## In3BN2P2 in P-4m2, No. 115, -1.5% biaxial strain in the (001) plane
TM results
DOS near E_F (about ±0.2 eV): 0.140 states/eV per atom
E(ε) − E(0): 3.787 meV per atom
half-trace of the in-plane stress tensor (compression negative): -2.215 GPa

## Nb2CN in P6_3/mmc, No. 194
GGA-PBEsol results
DOS near E_F (about ±0.2 eV): 0.368 states/eV per atom

## Y3Mg2In in P4/mmm, No. 123
MN15-L results
DOS near E_F (about ±0.2 eV): 0.941 states/eV per atom

## AgAu2Al in Cm, No. 8
HSE results
DOS near E_F (about ±0.2 eV): 0.186 states/eV per atom
avg. Fermi velocity v_F: 11.39 10⁵ m/s

## Ge6SiC in P3m1, No. 156, +1.5% biaxial strain in the (0001) plane
GGA-PBEsol results
DOS near E_F (about ±0.2 eV): 0.100 states/eV per atom
E(ε) − E(0): 4.963 meV per atom
half-trace of the in-plane stress tensor (compression negative): 2.622 GPa

## CaAg4P2 in Cmmm, No. 65, +1.6% biaxial strain in the (001) plane
MS-B86bl results
DOS near E_F (about ±0.2 eV): 0.258 states/eV per atom

## Ba4O3F in Pm-3m, No. 221
r2SCAN-L results
DOS near E_F (about ±0.2 eV): 0.239 states/eV per atom

## Cu2In in Cmcm
MS-B86bl results
DOS near E_F (about ±0.2 eV): 0.281 states/eV per atom

## HfCuRhIn in F-43m
DFT-LDA results
DOS near E_F (about ±0.2 eV): 0.605 states/eV per atom
avg. Fermi velocity v_F: 4.172 10⁵ m/s

## La2PtCu in Amm2, No. 38, -1.2% biaxial strain in the (100) plane
LAK results
DOS near E_F (about ±0.2 eV): 0.872 states/eV per atom
avg. Fermi velocity v_F: 3.929 10⁵ m/s

## In2AuAg in Fm-3m, No. 225, on the lattice of Mg2AuAg
HSEsol results
DOS near E_F (about ±0.2 eV): 0.353 states/eV per atom

## AuCu5Sn2 in I4/mmm, No. 139, on the lattice of AuCu5Ga2
HSE results
DOS near E_F (about ±0.2 eV): 0.211 states/eV per atom

## VSi in Pnma, No. 62
r2SCAN-L results
DOS near E_F (about ±0.2 eV): 0.833 states/eV per atom

## NbNiGe in I4/mmm, No. 139
vdW-DF-cx results
DOS near E_F (about ±0.2 eV): 0.694 states/eV per atom

## BaAu2Ga2 in I4/mmm, No. 139, +0.75% uniaxial strain along [001]
rSCAN results
DOS near E_F (about ±0.2 eV): 0.530 states/eV per atom

## Cu3AsO2Se2 in C2, No. 5
HSE results
DOS near E_F (about ±0.2 eV): 0.420 states/eV per atom